| compound | system | theory | remark | result |
|---|---|---|---|---|
| Si dangling bond (backed by two Si and one O) with added O near the interface of HfO2/SiO2 on Si(001) | at a depth of 0.6 Å in Si, measured from interface 1 between its upper (001) face and SiO2 | TASK | one site in one model; one charge is only metastable; a lower structure may be missing; the passivant also bonds to other atoms; the defect moves or rebonds away from this site; the same calculation in HSE06 missed its lab check | energy of the +1/0 charge transition level above the valence-band maximum of silicon 1.40 eV |
| interstitial O near the SiO2/Si(111) interface | Δz = 0.6 Å into Si from interface 1, 2 Si bonded in the 0 state, 2 Si in the -2 state | hybrid DFT (HSE06) | one site in one model; one charge is only metastable; its rebonding leaves an atom further out short of a bond; this method missed its lab check | energy of the 0/-1 charge transition level above the valence-band maximum of silicon 3.62 eV; trap depth below the Si conduction band, 0/-1 transition -2.49 eV; (0/-1) charge transition level above the VBM of amorphous SiO2 7.12 eV; depth of the (0/-1) defect level below the conduction band edge of amorphous SiO2 0.36 eV |
| silicon vacancy close to the Si(001)/Si4O5N2 interface | 1.0 Å on the Si side of interface 1, site with 1 O and 3 Si bonded neighbours | hybrid DFT (HSE06) | one site in one model; this method missed its lab check | energy of the +1/0 charge transition level above the valence-band maximum of silicon 0.40 eV; trap depth below the Si conduction band, +1/0 transition 0.73 eV; (+1/0) charge transition level above the VBM of amorphous Si4O5N2 2.90 eV; depth of the (+1/0) defect level below the conduction band edge of amorphous Si4O5N2 3.11 eV |